At the HSE06 hybrid DFT level, RuTi$_{2}$ (001) [Cmcm] (11.0 Å film) shows a N(E) within ~0.2 eV of E$_{F}$ of 0.654 states/eV per atom.